Simulation summary

[HSE06 (partly with r2SCAN force constants) + T-matrix and Boltzmann transport] 4H-SiC [P6_3mc, #186], N in an interstitial position, 4H host, orientation-averaged, defect in the -1 charge state, scattering by free electrons and holes omitted (remark: the same calculation in r2SCAN missed its lab check on dopants that give free carriers; the defect's scattering is probably a little low; rough, as it's largely extrapolated to long waves; from a small supercell, whose images affect the defect strongly): phonon thermal conductivity at 300 K and a defect density of 1 × 10²¹ cm⁻³ = 62.8 W/(m·K)